Calculated properties

Calculations on Ir(CH₂CHCHCH₂)(ad) + O(ad) → Ir(ad) + CH₂CHCH(CH₂)O(ad) on Ir(100) with rev-vdW-DF2 (remark: the saddle is only one stage's, and another may be higher; DFT didn't follow the whole path) yield a transition-state Ir–C bond length for the bond being broken of 2.60 Å, a forming C-O bond distance at the TS of 1.41 Å, a magnitude of the TS imaginary frequency with the slab atoms held fixed of 52 cm⁻¹, a q_Bader(ads) at the TS of -0.59 e and a zero-point energy correction to the forward activation energy of 0.01 eV.